HSE06 predicts that an As-for-Te substitution (site 6 of 6) in ZnCd2Te3 (P1) (1 out of 12) has a theoretical largest energy gap near the Fermi level of 1.431 eV and a theoretical E_LUMO − E_HOMO of 0.000 eV.